Simulation summary

CoIr₃La₂Si₄ (P4̄m2, tetragonal); r²SCAN; nearest-neighbour Co–Si distance 2.37 Å; nearest-neighbour Ir–Si distance 2.37 Å; nearest-neighbour La–Si distance 3.21 Å
CsPrS2 (P63/mmc); r²SCAN+rVV10; mean Bader charge on cesium atoms 0.78 e; mean Bader charge on praseodymium atoms 1.97 e; mean Bader charge on sulfur atoms -1.38 e
Sb₄Te₃ (R3̄m, rhombohedral); r²SCAN+rVV10; number of 5s electrons per antimony atom in filled states 1.9; DOS-weighted average of E − EF over occupied Sb 5s states -9.41 eV; number of 5p electrons per antimony atom in filled states 3.0; DOS-weighted average of E − EF over occupied Sb 5p states -3.76 eV; number of 5s electrons per tellurium atom in filled states 1.9; DOS-weighted average of E − EF over occupied Te 5s states -11.78 eV
Al₂CuLaPd (P4/nmm, tetragonal); r²SCAN; reflectivity at 450 nm 52 %; reflectivity at 550 nm 54 %; reflectivity at 633 nm 55 %; reflectivity at 650 nm 58 %
Sc2TiAl3 (P63/mmc); r²SCAN; unscreened plasma frequency 2.30 eV; square root of the mean-square Fermi velocity 2.24 ×10⁵ m/s; ρ·λ 22.6 ×10⁻¹⁶ Ω m²; ħω_p,min 1.98 eV; largest principal plasma frequency 2.83 eV; best-axis ρλ 15.1 ×10⁻¹⁶ Ω m²
Ni₂O₄Sr (P2₁/m, monoclinic); HSE06; computed bandgap energy 2.0 eV
CK₃NiO₇P (Pmmn, orthorhombic); r²SCAN+U shifted to the HSE06 gap; zero-frequency electronic refractive index 1.61; high-frequency dielectric constant 2.58; refractive index n (λ = 589 nm) 1.62; long-wavelength Δn 0.073; birefringence value (Δn) at λ = 589 nm 0.076; Vd 63
Ni2RhPt3 (Cmmm); r²SCAN; saturation magnetisation μ_0M_s 0.58 T; spin polarization of the density of states at the Fermi level -47 %